r²SCAN gives Laves phase Fe₃GeU₂ (space group P6₃/mmc, hexagonal) a DOS at the Fermi level of 1.07 per eV per atom.

r²SCAN predicts that Hf₅SeSn₃ (space group P6₃/mcm, hexagonal) has a DOS at the Fermi level of 0.32 per eV per atom.

r²SCAN predicts that Ga₂Pt₃Yb (space group P6/mmm, hexagonal) has a DOS at the Fermi level of 0.46 per eV per atom.

r²SCAN gives AuCa₂Cu₃Sn₄ (space group P4̄m2, tetragonal) a DOS at the Fermi level of 0.35 per eV per atom.

r²SCAN gives Ca2MnCu3As4 (space group P-4m2) a DOS at the Fermi level of 0.13 per eV per atom.

r²SCAN predicts that MoNbRuV (space group P4mm, tetragonal) has a DOS at the Fermi level of 0.40 per eV per atom.

r²SCAN gives Co₂ScSi₄ (space group Pnma, orthorhombic) a DOS at the Fermi level of 0.24 per eV per atom.

r²SCAN predicts that AuGa₂Hf₂ (space group P4/mbm, tetragonal) has a DOS at the Fermi level of 0.25 per eV per atom.

r²SCAN gives La4Ag3Zn2 (space group P-3m1) a DOS at the Fermi level of 0.76 per eV per atom.

r²SCAN predicts that AgAlSc (space group P6̄m2, hexagonal) has a DOS at the Fermi level of 0.63 per eV per atom.

r²SCAN predicts that La6Au2C (space group P21/c) has a DOS at the Fermi level of 0.87 per eV per atom.

r²SCAN+rVV10 predicts that SSiTe₂Y₄ (space group P2/m, monoclinic) has a DOS at the Fermi level of 0.36 per eV per atom.